When O-vacancy defect near the interface of an amorphous HfO2 film on amorphous Al2O3 (layer: amorphous Al2O3, distance from interface 2: 0.3 Å, bonded atoms: 1 Al + 2 Hf) is calculated with r2SCAN meta-GGA (remark: one site in one model; the glass itself may hold the carrier; the defect moves or rebonds away from this site; not converged with the cell's size; a lower structure may be missing; the same calculation in HSE06 missed its lab check), the (+2/0) charge transition level above the a-HfO2 VBM is 3.99 eV.

When the reaction [C4H12NSi]* + Mo(CO)6 → [C4H12NSi]Mo(CO)5* + CO at a full inhibitor layer of bis(dimethylamino)dimethylsilane (bound by SiMe2(NMe2)2 + H* → SiC4H12N* + C2H7N; 1.8 per nm²), less one molecule per cell, on amorphous Al2O3 with 7.2 OH per nm² (1.11 nm² cell, gas at 10 Pa) is calculated with transition-state theory on HSE06-D3(BJ)//r2SCAN+rVV10 (remark: not checked against measurements; one patch of a glass that a learned potential made; the slab has a lower form; with estimated vibrations), the log10 of the first-order rate constant for reaction of the adsorbed species, in s⁻¹, at 250 °C is -4.1.

When Co incorporated on the Ni sublattice in B2 NiAl is calculated with r2SCAN meta-GGA (remark: not checked against measurements), the defect relaxation volume is 0.2 Å3, the local magnetic moment on the solute atom is 1.1 μ_B, the difference in total spin moment between the defective and perfect supercells, M(defect) − M(perfect) is 1.5 μ_B, the strain derivative of the formation energy under tensile biaxial strain in the (001) plane is -1 meV/% and the strain derivative of the defect formation energy under uniaxial tension along [100] is 0 meV/%.

When an O atom (bonded to 1 In and 2 Ga; 2.15 Å from the defect) at interstitial H (charge -1; as a hydroxyl; nearest metals Ga at 2.4 Å, Ga at 2.4 Å, Ga at 2.5 Å, In at 2.7 Å and In at 2.9 Å) in amorphous In-Ga-Zn oxide (In:Ga:Zn = 1:4:1) is calculated with r2SCAN meta-GGA (remark: such values missed their lab check; a learned potential made the glass; metals trap two of the electrons, and in HSE06 such forms are almost never as stable as charge +1; includes a lasting rearrangement of the glass), the ¹⁷O quadrupole coupling C_Q (eQV_zz/h) is 6.14 MHz and the EFG tensor asymmetry is 0.45.

When thermal ALD of CoSi2 on Si-terminated CoSi2(111) from Co(iPr-amd)2, then SiH3N(CH3)2 (doses: 10 Pa for 2 s then 100 Pa for 10 s, with 5 s purges, iPr-amd: N,N'-diisopropylacetamidinate) is calculated with a mean-field microkinetic model on rev-vdW-DF2 (worse than guessing on published processes) (remark: this model missed its lab check; growth from the precursor alone may be false; the precursor already loosens a ligand as it lands; the model has no sink for the precursor's carbon, so any that stays limits growth; saturation is unsure, as dense layers rebuild the surface; self-limited growth, with solid C favoured; the amount may depend on the film's assumed reach; growth that counts as self-limited may still rise with the dose), the net Co growth per cycle at 400 °C is 20 atoms/nm² and the net Si growth per cycle at 400 °C is 39 atoms/nm².

We ran RPBE on r2SCAN geometries on Cu impurity in hexagonal MoC (P-6m2, No. 187) (rich conditions defined by equilibrium with the elemental solids or by vacancy formation energies falling to zero, other intermetallic or compound phases disregarded) (remark: not checked against measurements) and found that its equilibrium Ea for interstitial diffusion from the ground-state site, Mo-rich is 4.46 eV and its equilibrium Ea for interstitial diffusion from the ground-state site, C-rich is 4.83 eV.

When an O atom (bonded to 1 Ga and 3 Zn at 1.87 to 2.17 Å) in amorphous Ga-Zn-O with Ga:Zn = 1:2 (defect-free quenched configuration #1) is calculated with HSE06 on r2SCAN geometries (remark: such values missed their lab check; a learned potential made the glass), the ¹⁷O quadrupole coupling C_Q (eQV_zz/h) is 2.11 MHz.

We ran ωB97M-V//PBE0-D3(BJ) on the gas-phase reaction TeMe(hmds) → TeMe + hmds (hmds: bis(trimethylsilyl)amido) (remark: not checked against measurements; spin-orbit coupling is treated only roughly) and found that its BDE_298 is 236.4 kJ/mol, its ΔG_rxn at 298 K and 1 bar is 178 kJ/mol, its ΔG_rxn at 500 K and 1 bar is 137 kJ/mol and its ΔG_rxn at 700 K and 1 bar is 98 kJ/mol.

We ran r2SCAN meta-GGA on an O atom (bonded to 3 Ga; 2.66 Å from the defect) (the lower in coupling of 2 such) at an O vacancy holding one H (charge +1; as H on metal; the missing O was bonded to 3 Ga; nearest metals Ga at 1.7 Å, Ga at 1.9 Å, Ga at 2.5 Å, Ga at 3.1 Å and Ga at 3.5 Å) in amorphous Ga2O3 (remark: such values missed their lab check; a learned potential made the glass) and found that its ¹⁷O quadrupole coupling C_Q (eQV_zz/h) is 3.58 MHz and its EFG tensor asymmetry is 0.52.

We ran CCSD(T)//ωB97X-D3(BJ) on the gas-phase ligand exchange CuI + Al(CH3)3 → Cu(CH3) + Al(CH3)2I (remark: not checked against measurements) and found that its enthalpy change from reactants to products at 298 K is 19.6 kJ/mol.

When the gas-phase reaction AlMe2(iPr) → AlHMe2 + propene is calculated with transition-state theory on PBE0-D3(BJ) (remark: not checked against measurements), the log10(k∞/s⁻¹) at 200 °C is -1.1, the log10(k∞/s⁻¹) at 300 °C is 1.3 and the log10(k∞/s⁻¹) at 400 °C is 3.0.

When the gas-phase dissociative ionization e⁻ + ZrFCl → ZrF⁺ + Cl + 2 e⁻ is calculated with PBE0-D3(BJ)//ωB97X-D3(BJ) (remark: not checked against measurements), the thermochemical threshold at 0 K is 11.94 eV.

When the reaction Zr* + 4 F* + 4 Zn(C2H5)2(g) → Zr vacancy + Zr(C2H5)4(g) + 4 ZnF(C2H5)(g) at a top Zr atom (originally bonded to already come out onto the surface, 6.4 Å from its site, and has 6 F) on F-terminated m-ZrO2(-111) (18.0 F nm⁻²) (reconstructed surface, 1.33 nm² cell) is calculated with ωB97M-V//r2SCAN+rVV10 (remark: r2SCAN+rVV10 missed its lab check on which materials etch; the surface has many rebuilt forms, and lower ones may exist; the surface is metastable, as it has a lower form), the total reaction energy per atom removed is 7.68 eV.

When an O atom (bonded to 1 In, 1 Ga and 1 Zn at 1.82 to 2.15 Å) in low-density a-InGaZnO4 model with ρ = 5.53 g·cm⁻³ (defect-free quenched configuration #4) is calculated with LAK on r2SCAN geometries (remark: such values missed their lab check; a learned potential made the glass), the ¹⁷O quadrupole coupling C_Q (eQV_zz/h) is 5.49 MHz.

When HfCl4 adsorbed on a full inhibitor layer of hexafluoroacetylacetone (enol) (bound by Hhfac + NH2* → C5HO2F6* + NH3; 1.7 per nm²), less one molecule per cell, on amorphous Si3N4 with 4.3 NH2 and 4.3 NH per nm² (1.16 nm² cell) is calculated with ωB97M-V//r2SCAN+rVV10 (remark: not checked against measurements; one patch of a glass that a learned potential made; the slab has a lower form), the ΔE_ads for the molecularly adsorbed state (negative = stable) is -2.09 eV.

When Hf(MeCp)2Me(OMe) adsorbed on dried amorphous SiO2, with strained, exposed Si and 1.4 free OH per nm² (coverage 0.69 per nm², intact) is calculated with ωB97M-V//r2SCAN+rVV10 (remark: the same calculation in r2SCAN+rVV10 missed its lab check; one small patch, and a learned potential made the glass; the surface is metastable, as it has a lower form), the binding energy to the surface (negative if bound) is -2.40 eV.

We ran ωB97M-V//ωB97X-D3(BJ) on the gas-phase ion-pair formation e⁻ + BCl3(py) → BCl3⁻ + pyridine⁺ + e⁻ (py: pyridine) (remark: not checked against measurements) and found that its thermochemical threshold at 0 K is 9.84 eV.

We ran DFT (PBEsol) on a single Ru adatom on Au-substituted W(110) (Au in 1/4 of the top layer) (remark: the same calculation in r2SCAN+rVV10 missed its lab check on metal adatoms; the adatom is metastable, as it's lower once it enters or rearranges the surface; the added element's arrangement is assumed) and found that its energy of adsorption from the free atom (negative for stable adsorption) is -7.495 eV.

When P on O's site in MgO (Fm-3m) (charge +1, spin 1, about D3d symmetry, nucleus: P with 6 Mg at 2.35 Å, part of the defect and with the most spin) is calculated with r2SCAN on HSE06 geometries (remark: the isotropic part lacks core polarization), the isotropic component of the phosphorus-31 hyperfine tensor is 67.8 MHz and the b(³¹P) (A∥ = a + 2b) is -127 MHz.

We ran ωB97X-D3(BJ) on gaseous As(NMe2)2⁻ (singlet, anion of: bis(dimethylamido)arsenic) and found that its charge on the As atom from Hirshfeld population analysis (HPA) is -0.25 e and its Hirshfeld charge on each NMe2 ligand is -0.38 e.

When the gas-phase reaction S(NEt2)2 → SH(NEt2) + EtN=CHMe is calculated with transition-state theory on CCSD(T)//PBE0-D3(BJ) (remark: not checked against measurements), the log10(k∞/s⁻¹) at 200 °C is -9.7, the log10(k∞/s⁻¹) at 300 °C is -5.6 and the log10(k∞/s⁻¹) at 400 °C is -2.8.

We ran rev-vdW-DF2 on Si-terminated PtSi(011) slab (axes b < a < c) carrying adsorbed CH2CHCC (remark: the surface itself rearranges) and found that its q_Bader(ads) is -1.83 e, its ΔΦ_ads at an area of 1.58 nm² per adsorbate is -0.30 eV and its ω_max of the adsorbate (harmonic) is 3004 cm⁻¹.

When an isolated pair of neutral B and Xe atoms (lowest electronic state found, head-on collision, by centre-of-mass energy) is calculated with scalar-relativistic Hartree-Fock (remark: not checked against measurements), the distance of closest approach at 1 eV is 2.411 Å, the distance of closest approach at 3 eV is 1.938 Å, the distance of closest approach at 10 eV is 1.514 Å, the distance of closest approach at 30 eV is 1.225 Å, the distance of closest approach at 100 eV is 0.904 Å and the distance of closest approach at 300 eV is 0.642 Å.

When an N atom (bonded to 2 C and Zr; accepting an H bond from O) of intact adsorbed Zr(NMe2)4 on amorphous HfO2 with 6.7 OH per nm² (coverage 0.84 per nm²) is calculated with r2SCAN+rVV10 (remark: one small patch, and a learned potential made the glass; at best metastable, as a reacted form is lower; a bond of the surface opens), the d_min(N–C) is 1.45 Å, the length of the longest nitrogen–carbon bond is 1.46 Å, the N-Zr bond distance is 2.09 Å, the accepted H-bond length (H···acceptor, O donor) is 1.90 Å and the vertical offset Δz from the highest non-H atom of the pre-adsorption surface is 1.2 Å.

When the reaction MoH2(EtCp)2(g) + 2 (CH3)2NNH2(g) → Mo(s) + 2 CH3NCH2(g) + 6 C2H4(g) + 2 HCN(g) is calculated with CCSD(T) with measured sublimation enthalpies, the ΔrH(298 K) is 4.25 eV.

When the gas-phase dissociative electron attachment e⁻ + ZrCp(OH)2 → Zr(OH)2⁻ + Cp is calculated with ωB97M-V//ωB97X-D3(BJ) (remark: not checked against measurements), the thermochemical threshold at 0 K is 4.01 eV.

We ran r2SCAN + spin-orbit coupling on rhombohedral TaBe3 (R-3m, No. 166) (DFT-r2SCAN optimised crystal structure) and found that its product of bulk resistivity and electron mean free path for current along a, with constant mean free path is 17.6 ×10⁻¹⁶ Ω m², its c-axis ρ₀λ figure of merit in the constant-mean-free-path approximation is 21.7 ×10⁻¹⁶ Ω m² and its ρλ (constant λ, from direction-averaged σ) is 18.8 ×10⁻¹⁶ Ω m².

We ran PBE0-D3(BJ) on the gas-phase reaction GeH3(NMe2) → GeH3 + NMe2 (remark: not checked against measurements) and found that its BDE_298 is 282.4 kJ/mol and its reaction entropy ΔSr (298 K, 1 bar) is 173 J/(mol K).

When the elementary step *Ti(NH3)F3 → *Ti(NH2)(HF)F2 on the N/Ti-terminated (100) surface of TiN is calculated with optB88-vdW//rev-vdW-DF2 (remark: the same calculation in rev-vdW-DF2 missed its lab check; no saddle, and the path may rise further), the Ea along the proposed path (from the adsorbed reactant) is 1.58 eV.

We ran r2SCAN+rVV10 on one Re atom on freestanding single-layer h-BN with an isolated N monovacancy (at its adsorption site for approach from above) and found that its Bader charge on the Re atom is -0.22 e, its Hirshfeld-partitioned spin magnetization on Re is 1.83 μ_B, its M_tot is 2 μ_B and its nearest-neighbor Re–B distance is 2.05 Å.

When the gas-phase dissociative electron attachment e⁻ + TaCl3(OiPr) → TaCl2(OiPr) + Cl⁻ is calculated with PBE0-D3(BJ)//ωB97X-D3(BJ) (remark: not checked against measurements), the thermochemical threshold at 0 K is 0.85 eV.

When interstitial F next to interstitial H in zinc-blende SiGe (F-43m) (an ordered alloy, charge 0, atom: F with 1 Si at 1.71 Å, part of the defect) is calculated with HSE06 ΔSCF on r2SCAN geometries (remark: such values missed their lab check, which had only other elements; one k-point can split like atoms by about 0.3 eV), the F 1s core-level binding energy shift relative to interstitial F in charge state -1 is 1.41 eV.